compound	space group	case	method	DOS within ~0.2 eV of E_F [states/eV per atom]
NbWMo4(010)	Cmm2	thickness t = 4.5 Å	r²SCAN	0.957